Calculated properties

## Na4BaSb2 (R-3m), on the lattice of Na4BaAs2
GGA-PBEsol results
remark: without LO-TO splitting
highest Γ-point phonon frequency: 246 cm⁻¹